Simulation summary

Formula; Symmetry; Case; Method; Remark; Result
bare Pt(111); -; one impact of a neutral 6.8 eV Xe atom, incident at 45° from the normal, on a line that passes 1.61 Å from Pt at the top and 0.84 Å from Pt at the top, slab at 0 K, depths below the host's highest atom, negative above it; r2SCAN molecular dynamics; one trajectory, not a mean; "kinetic energy of the slab (at 135.5 fs) 1.28 eV; kinetic energy of the slab (at 186.9 fs) 0.86 eV; kinetic energy of the slab (at 236.4 fs) 0.78 eV; kinetic energy of the slab (at 310.3 fs) 1.04 eV; kinetic energy of the slab (at 359.8 fs) 0.97 eV; kinetic energy of the slab (at 403.7 fs) 0.89 eV"
vacancy of Pb paired with a vacancy of O at the head-to-tail 90° domain wall on (101) in tetragonal PbTiO3; -; charge 0, defect at (0, 0, 0) and (-0.5, 0, -0.5) of the non-polar parent's cell, one defect per 89 Å² of wall; r2SCAN on r2SCAN+rVV10 geometries; "not checked against measurements; a lower bound"; "highest overall climb for the wall to pass the defect (easier direction) 0.298 eV; highest overall climb for the wall to pass the defect (harder direction) 0.301 eV; barrier for the same area of wall without the defect 0.047 eV"
B at the Σ13 (510)[001] symmetric tilt grain boundary in bcc Mo; -; 1.32 solute atoms per nm²; r2SCAN meta-GGA; this method missed its lab check; segregation energy from its most stable site in bulk Mo (negative if bound) (most stable site) -3.96 eV
BO adsorbed on Ni/Si-terminated NiSi(111); -; -; rev-vdW-DF2; -; "shortest bond from adsorbate B to surface Si 2.12 Å; shortest bond from adsorbate B to surface Ni 2.23 Å; shortest bond from adsorbate O to surface Si 1.71 Å; B-O bond length within the adsorbate 1.42 Å"
trigonal yttrium oxyfluoride; -; Mo substitutional on Y; r2SCAN meta-GGA; the spin is unsure; local moment on the Mo atom (charge -3, in its PAW sphere) 1.72 μB
oxygen vacancy in amorphous In–Ga–Zn–O (In:Ga:Zn = 4:1:1); -; 174-atom sample no. 7; HSE06 (relaxed in HSE06) + transition-state theory with r2SCAN prefactors; "a learned potential made the glass; not checked against measurements; the highest saddle's energy is only estimated"; "activation energy of the defect's diffusivity (charge +2, 100 to 400 °C) 1.39 eV; log10 of the diffusivity's Arrhenius prefactor in cm²/s (charge +2, 100 to 400 °C) -2.2"
clean TiN(100); -; O atom (bonded to H and C, and to Ti of the surface) of intact adsorbed tBuCOOH, coverage 0.86 per nm²; PBEsol ΔSCF on r2SCAN+rVV10 geometries; "not checked against measurements; at best metastable, as a reacted form is lower"; core-level O 1s binding-energy shift (relative to O bonded to H and C in gaseous tBuCOOH, after adding the adsorbate-free surface's work function) -3.81 eV
formation of the CO⁺/Fe(CO)⁻ ion pair in electron collisions with free Fe(CO)2 molecules; -; -; CCSD(T)//ωB97X-D3(BJ); "not checked against measurements; some of this molecule's thresholds have a large triples correction; spin-contaminated"; thermochemical threshold energy at 0 K 14.45 eV
H/Si(100)-(2×1) with H-Si-Si-H dimers; -; "etch step (*O)(*Si)(*SiH)SiF + HF(g) + H2O(g) → (*O)(*SiH)SiF2 + *SiH + H2O(g) (HF breaking the Si-Si back bond, with H2O as the proton's relay; O inserted in one of its back bonds), 1.18 nm² cell"; RPBE//r2SCAN+rVV10; "r2SCAN+rVV10 missed its lab check on barriers; a higher saddle may lie on the way; the saddle covers only a later part of the step; the saddle covers only part of the step"; reverse barrier (from the adsorbed products) 1.92 eV
hexagonal lanthanum oxide; -; interstitial H complexed with interstitial O, in its lowest form at each charge; HSE06 hybrid DFT; "the same atoms are lower as another defect; the pair may not be bound; not checked against measurements"; "relaxation volume (charge +2, Fermi level at the valence band top) 23.4 Å³; relaxation volume (charge +2, Fermi level at the conduction band bottom) 25.0 Å³"
amorphous InGaZnO4 of low density (4.75 g/cm³); -; "Zn atom (bonded to 4 O; 3.43 Å from the defect) at interstitial H (charge -1; as H on metal; nearest metals In at 1.8 Å, Ga at 2.7 Å, Zn at 2.8 Å, Ga at 3.1 Å and In at 3.3 Å)"; LAK on r2SCAN geometries; "such values missed their lab check; a learned potential made the glass; usually not the lowest form at this charge"; quadrupole coupling C_Q of ⁶⁷Zn -9.7 MHz
CaRh2Si2; I4/mmm, no. 139; r2SCAN structure; r2SCAN + Boltzmann transport with a constant mean free path; not checked against measurements; "transverse orbital magnetoresistance Δρ/ρ (averaged over three axes, with field times mean free path at 100 T nm) 0.57 %; transverse orbital magnetoresistance Δρ/ρ (averaged over three axes, with field times mean free path at 1000 T nm) 16 %; longitudinal orbital magnetoresistance Δρ/ρ (averaged over three axes, with field times mean free path at 100 T nm) 0.16 %; longitudinal orbital magnetoresistance Δρ/ρ (averaged over three axes, with field times mean free path at 1000 T nm) 7.8 %"
2H-MoS2; P63/mmc; interstitial H, 2H polytype, at the measured lattice, charge -1; r2SCAN meta-GGA; -; "Bader charge of S (one atom 1.4 Å from the defect's centre) -0.43 e; Bader charge of S (mean over 2 atoms 2.4 Å from the defect's centre) -0.63 e; Bader charge of S (mean over 2 atoms 2.6 Å from the defect's centre) -0.63 e; Bader charge of Mo (mean over 2 atoms 3.0 Å from the defect's centre) 1.21 e; Bader charge of S (one atom 3.1 Å from the defect's centre) -0.63 e; Bader charge of Mo (one atom 3.5 Å from the defect's centre) 1.23 e"
bare rutile TiO2(110); -; "surface Ti atom (bonded to 5 O; 1.4 Å below the surface's top heavy atom; one of 6 alike)"; r2SCAN ΔSCF on r2SCAN+rVV10 geometries; "less sure, as electrons probably drifted into a level that the hole pulls down; less sure for a transition metal in a compound"; "core-level Ti 2p3/2 binding-energy shift (relative to the substrate's own line) 0.05 eV; final-state (screening) part of the Ti 2p3/2 shift (relative to the substrate's own line) 0.13 eV"
gas-phase reaction Ti(NMe2)2(OiPr)2 → Ti(NMe2)2(OiPr) + OiPr; -; -; ωB97M(2)//PBE0-D3(BJ); not checked against measurements; bond dissociation enthalpy at 298 K 441.7 kJ/mol
Al adatom on free-standing graphene with a divacancy; -; at the transition state for passing through; r2SCAN+rVV10; -; "distance from the sheet's mid-plane 1.66 Å; Bader charge of Al 1.17 e; Hirshfeld moment of Al 0.37 μB; net spin moment 1 μB; shortest Al-C distance 2.17 Å; deformation energy of the sheet 0.89 eV"
4H-silicon carbide; P63mc, no. 186; Mg substitutional on Si complexed with interstitial C, 4H polytype, charge 0, C1 symmetry, local vibrational mode: the 2nd highest of 2, an asymmetric Si-C-Si stretch, in a phonon gap; HSE06 at r2SCAN's lattice; "its lab check passed, but had no case like this; the structure may be metastable in r2SCAN"; harmonic wavenumber 682 cm-1
adsorbed CH2NH on Ru(10-11); -; -; optB88-vdW//rev-vdW-DF2; the same calculation in rev-vdW-DF2 missed its lab check; "adsorption energy (negative if bound) -2.31 eV; formation energy (against CH4(g), NH3(g) and H2(g)) 0.04 eV"
LuNi2Ge2; I4/mmm, no. 139; -; r2SCAN with spin–orbit coupling; not checked against measurements; "electron-phonon coupling constant λ 0.483; transport electron-phonon coupling constant λ_tr (along a) 0.576; transport electron-phonon coupling constant λ_tr (along c) 0.492; logarithmic average phonon energy ω_log 12.2 meV"
amorphous In-Ga-Zn-O (In:Ga:Zn = 2:3:1); -; "In atom (bonded to 5 O and 1 H; to 6 O without the defect; 1.89 Å from the defect) at an O vacancy holding one H (charge +1; as H on metal; the missing O was bonded to 2 In and 1 Ga; nearest metals Ga at 1.7 Å, In at 2.1 Å, In at 3.3 Å, In at 3.5 Å and Ga at 3.6 Å)"; r2SCAN meta-GGA; "such values missed their lab check, which had only other elements; a learned potential made the glass"; "quadrupole coupling C_Q of ¹¹⁵In -189 MHz; field-gradient asymmetry η 0.18"
Pbcn-phase ZrO2:Mo (Mo on 12.5% of cation sites) with compensating cation vacancies on 6.25% of cation sites; -; stress-free, one quasi-random Zr26Mo4O64 cell; r2SCAN+rVV10; -; volume per cation site 34.67 Å³
non-crystalline HfO2 with 6.7 surface OH groups per square nanometer; -; "reaction C4H9S* + H2O → BuSH + OH* at a full inhibitor layer of butanethiol (bound by BuSH + OH* → C4H9S* + H2O; 3.3 per nm²), 1.19 nm² cell"; ωB97M-V//r2SCAN+rVV10; "r2SCAN+rVV10 missed its lab check on layers' densities and losses; one patch of a glass that a learned potential made"; reaction energy (from the separated reactants to the separated products) 0.26 eV
AbA-CaC-AcA configuration of a MoS2-MoS2-WS2 heterostack (bottom → top); -; sites lettered from the bottom, anions in capitals, strained to a common lattice; r2SCAN+rVV10; not checked against measurements; "share of the conduction band minimum on layer 2 from the bottom 100 %; share of the conduction band minimum on layer 3 from the bottom 0.00 %"
(101) face of alpha-cristobalite SiO2 carrying 4.9 hydroxyls per square nanometre as single silanols; -; "B atom (in B2H5; bonded to 4 H and B) of the adsorbed product of the step O-H* + B2H6 → O-B2H5* + H2, coverage 0.61 per nm²"; r2SCAN ΔSCF on r2SCAN+rVV10 geometries; "its lab check passed, but had no case like this; the product may have lower forms"; core-level B 1s binding energy (from the vacuum level of the adsorbate-free surface, calibrated to one measured line) 195.55 eV
pristine tungsten (110) substrate; -; "surface W atom (bonded to 10 W, and to Cl of the adsorbate; 0.1 Å above the adsorbate-free surface's top heavy atom; one of 2 alike) beside the adsorbed product of the step MoO2Cl2 → MoOCl2* + O*, coverage 0.88 per nm²"; r2SCAN ΔSCF on r2SCAN+rVV10 geometries; "its lab check passed, but had no case like this; the product may have lower forms"; "core-level W 4f7/2 binding energy (from the Fermi level, calibrated to one measured line) 31.24 eV; core-level W 4f7/2 binding-energy shift (relative to the substrate's own line) -0.15 eV; initial-state part of the W 4f7/2 shift (relative to the substrate's own line) 0.00 eV; final-state (screening) part of the W 4f7/2 shift (relative to the substrate's own line) -0.15 eV"
TiO2 in the rutile structure with Al on 1 of the Ti sites and F on 1 of the O sites in 8 formula units; -; lowest arrangement found, (110) film clamped to the lattice of RuO2, space group Cm, the ideal rutile cell's axes a ≤ b, single domain at 0 K and fixed strain; DFT (PBEsol); "the same calculation in r2SCAN+rVV10 missed its lab check; seems to include a switch that may be irreversible; the cell is polar, so this may be a frozen ferroelectric's response; undoped rutile TiO2 comes out much too soft"; "permittivity between fields of ±1 MV/cm (normal to the film) 160; polarization induced by 1 MV/cm (normal to the film, in the stiffer sense) 9.84 μC/cm²; energy density stored at 1 MV/cm (normal to the film, in the stiffer sense) 4.55 J/cm³"
NaAuSn; Pnma; r2SCAN structure, axes b < a < c; HSE06 hybrid DFT; -; ballistic conductance per area (across the (111) plane) 0.314 ×10¹⁵ S/m²
gaseous LuCl3⁺; -; doublet, cation of: lutetium trichloride; ωB97X-D3(BJ); -; "shortest Lu-Cl distance (center to ligand) 2.307 Å; longest Lu-Cl distance (center to ligand) 2.445 Å; smallest Cl-Lu-Cl angle 66 degrees; largest Cl-Lu-Cl angle 116 degrees"
amorphous Al2O3 with 7.2 OH per nm²; -; "tricarbonyl(cycloheptatriene)molybdenum adsorbed on a full inhibitor layer of acetylacetone (enol) (bound by Hacac + OH* → C5H7O2* + H2O; 3.6 per nm²), less one molecule per cell,, 1.11 nm² cell"; optB88-vdW//r2SCAN+rVV10; "not checked against measurements; one patch of a glass that a learned potential made; the slab has a lower form"; molecular adsorption energy (negative if bound) -0.89 eV
Si0.5Ge0.5(100)(2×1) with one H per dimer atom, after H-to-Br exchange of 3.3 H/nm²; -; 1.23 nm² cell; r2SCAN+rVV10; one random arrangement of the alloy; "mean Bader charge (added Br bonded to 1 Si) -0.69 e; mean Br-Si bond length (added Br bonded to 1 Si) 2.243 Å"
the third transition state in the aqueous cleavage of the Ge-O bond of GeF3-OSiH3 (a cluster model of SiGe's oxide) by H3PO4; -; "3 further explicit waters, etchant at 1 mol/L, associative path; at this point: H transfer"; B3LYP-D4/C-PCM; -; "Ge-O distance (bond to the leaving group) 1.918 Å; magnitude of the imaginary frequency 608 cm-1"
non-crystalline In-Ga oxide of metal composition In:Ga = 1:5; -; "O atom (bonded to 3 Ga; 3.28 Å from the defect) at interstitial H (charge -1; as a hydroxyl; nearest metals Ga at 2.5 Å, In at 2.5 Å, Ga at 2.5 Å, Ga at 2.8 Å and In at 2.9 Å)"; HSE06 on r2SCAN geometries; "such values missed their lab check; a learned potential made the glass; metals trap two of the electrons, and in HSE06 such forms are almost never as stable as charge +1"; quadrupole coupling C_Q of ¹⁷O 5.09 MHz